{"formula": "hexagonal Ge3Si", "sg": "P-6m2, no. 187", "case": "uniaxially strained by -3% along [0001]", "xc": "DFT-LDA", "volume [Å^3/atom]": 21.4}
{"formula": "monoclinic Pt2Ni2SiGe3", "sg": "Pm, no. 6", "xc": "r²SCAN", "Pt-site bond length averaged over the 10 nearest neighbours [Å]": 2.673}